First-principles data

Within DFT (r2SCAN), MgZnO2 (Pmc2₁) with 12.5% W substitution for Zn (2.6×10²¹ cm⁻³) (ordered-alloy crystal, periodically repeated neutral dopant, fixed undoped r2SCAN cell, mirror-only (m) site, no spin–orbit coupling) (remark: not checked against measurements; the host is distorted throughout the cell; another form is close in energy, and other methods may prefer it; the valence band edge is ill-defined) is found to have a mean energy of the second-lowest majority-spin W d level in the conduction band (above the valence band edge) of 6.75 eV, a bottom of the second-lowest majority-spin W d level in the conduction band (above the valence band edge) of 5.40 eV, a top of the second-lowest majority-spin W d level in the conduction band (above the valence band edge) of 8.48 eV, a filling of the second-lowest majority-spin W d level in the conduction band of 0.0 % and a share on W of the second-lowest majority-spin W d level in the conduction band of 36 %.